| crystal | symmetry | case | method | κ_L along c at 300 K (r2SCAN+U, phonon BTE) [W m⁻¹ K⁻¹] |
|---|---|---|---|---|
| BaCu2O4 | Fmmm | temperature: 300 | r2SCAN+U | 30.51 |